{"compound": "LaAg3Al2", "space_group": "P6/mmm", "method": "PBEsol", "density of states N(E) averaged over approximately EF ± 0.2 eV [states/eV per atom]": 0.533, "ħω_p (directional average) [eV]": 4.249, "Drude plasma frequency for light polarized in the basal plane [eV]": 3.869, "bare c-axis plasma frequency ωp,c [eV]": 4.922, "directionally averaged resistivity–mean free path product [10⁻¹⁶ Ω m²]": 14.51, "ab-plane ρ × λ [10⁻¹⁶ Ω m²]": 16.72}
{"compound": "RuWCN", "space_group": "I41md", "method": "rev-vdW-DF2", "density of states N(E) averaged over approximately EF ± 0.2 eV [states/eV per atom]": 0.611}
{"compound": "L12 CrNi3", "space_group": "Pm-3m", "system": "-2% uniaxial strain along [001]", "method": "WC", "density of states N(E) averaged over approximately EF ± 0.2 eV [states/eV per atom]": 1.164, "average Fermi velocity [10⁵ m/s]": 2.074, "spin polarisation of the electronic states near the Fermi level [%]": 77.16, "maximum local spin moment [Bohr magnetons]": 2.268}
{"compound": "NaO3", "space_group": "P21", "system": "pressure: 20 GPa", "method": "optB88-vdW", "remark": "doubtful: the cell's symmetry or starting geometry may have kept it from a lower structure", "density of states N(E) averaged over approximately EF ± 0.2 eV [states/eV per atom]": 0.556}
{"compound": "La3Sb2Te", "space_group": "P-3m1", "system": "on the lattice of Y3Sb2Te", "method": "HSE12", "density of states N(E) averaged over approximately EF ± 0.2 eV [states/eV per atom]": 0.254}
{"compound": "Ag2In", "space_group": "C2/m", "system": "on the lattice of Mg2In", "method": "LDA", "density of states N(E) averaged over approximately EF ± 0.2 eV [states/eV per atom]": 0.335}
{"compound": "Y3LuCo4", "space_group": "Cm", "system": "at 5 GPa", "method": "r2SCAN-L", "density of states N(E) averaged over approximately EF ± 0.2 eV [states/eV per atom]": 0.909}
{"compound": "NiPtSb2", "space_group": "P-3m1", "method": "r2SCAN", "density of states N(E) averaged over approximately EF ± 0.2 eV [states/eV per atom]": 0.526, "average Fermi velocity [10⁵ m/s]": 6.518}
{"compound": "Ce2NBi", "space_group": "P4/nmm", "method": "r2SCAN", "density of states N(E) averaged over approximately EF ± 0.2 eV [states/eV per atom]": 1.294, "spin polarisation of the electronic states near the Fermi level [%]": 93.73, "maximum local spin moment [Bohr magnetons]": 0.915}
{"compound": "MnAl", "space_group": "Pm-3m", "measured": "MnAl (τ, P4/mmm): ordered moment 1.94 μB (for Mn)", "method": "optPBE-vdW", "density of states N(E) averaged over approximately EF ± 0.2 eV [states/eV per atom]": 1.096, "average Fermi velocity [10⁵ m/s]": 2.521, "spin polarisation of the electronic states near the Fermi level [%]": -82.73, "maximum local spin moment [Bohr magnetons]": 1.849}
{"compound": "W2Ru2CN", "space_group": "Imm2", "system": "cell parameters taken from Ti2Ru2CN", "method": "HSE06", "density of states N(E) averaged over approximately EF ± 0.2 eV [states/eV per atom]": 0.414}
{"compound": "rock-salt InN", "space_group": "Fm-3m", "system": "-3% uniaxial strain along [110]", "method": "PBEsol", "density of states N(E) averaged over approximately EF ± 0.2 eV [states/eV per atom]": 0.010, "strain energy [meV/atom]": 10.31, "uniaxial normal stress (compression negative) [GPa]": -8.984}
{"compound": "Sc2PBi", "space_group": "P63/mmc", "system": "(11-20) biaxial strain, ε∥ = +1.5%, ε⊥ = 0", "method": "OFR2", "density of states N(E) averaged over approximately EF ± 0.2 eV [states/eV per atom]": 0.497, "strain energy [meV/atom]": 5.679, "average in-plane stress (tensile positive) [GPa]": 2.711}
{"compound": "ScPtAg2", "space_group": "P4/mmm", "system": "at 10 GPa", "method": "sX-LDA", "density of states N(E) averaged over approximately EF ± 0.2 eV [states/eV per atom]": 0.510, "average Fermi velocity [10⁵ m/s]": 5.860}
{"compound": "PtCuZn4", "space_group": "C2/m", "method": "HSE06", "density of states N(E) averaged over approximately EF ± 0.2 eV [states/eV per atom]": 0.231}
{"compound": "BaAgAu2Zn", "space_group": "I-4m2", "method": "PBEsol", "density of states N(E) averaged over approximately EF ± 0.2 eV [states/eV per atom]": 0.432, "VRH shear modulus G [GPa]": 10.37, "Hill-averaged Young's modulus [GPa]": 29.58, "C11 [GPa]": 76.77, "C12 [GPa]": 52.55, "C13 [GPa]": 70.13}